Computed values

According to r2SCAN, the (11-20) surface of Ag2PdSn (space group P-6m2) (4.5 Å film) has a surface energy γ of 0.75 J/m².
According to r2SCAN, the (110) surface of WCu4Al3 (space group P4/mmm) (7.8 Å film) has a surface energy γ of 1.38 J/m².
At the PBEsol level, the (110) surface of RhNiCuGa (space group F-43m) (10.2 Å film) shows a surface energy γ of 1.98 J/m².
According to r2SCAN, the W<sub>2</sub>Fe<sub>3</sub>Si (10-10) surface (space group #194) (t<sub>film</sub> = 12.2 Å) (remark: doubtful) has a surface energy γ of 3.20 J/m².
At the PBEsol level, the (001) surface of W2Mo13 (space group P-1) (12.8 Å film) (remark: doubtful: a label or description may not fit the structure that was computed) shows a surface energy γ of 3.70 J/m².
At the PBEsol level, the Co<sub>4</sub>InO<sub>8</sub> (001) surface (space group #216) (t<sub>film</sub> = 8.1 Å) shows a surface energy γ of 0.78 J/m².
According to r2SCAN+SOC, the ordered Cd<sub>0.5</sub>Zn<sub>0.5</sub>S (010) surface (space group #33) (t<sub>film</sub> = 11.9 Å) (remark: doubtful: it includes the strain energy of another functional's geometry) has a surface energy γ of 0.45 J/m².
According to PBEsol, the CoCu<sub>2</sub>Al<sub>4</sub> (11-20) surface (space group #166) (t<sub>film</sub> = 6.9 Å) has a surface energy γ of 1.52 J/m².